formula  symmetry  theory  compression modulus [GPa]
Ti₃InC₂ MAX phase  -  r2SCAN  161
SrPd₅  P6/mmm  r2SCAN+rVV10  128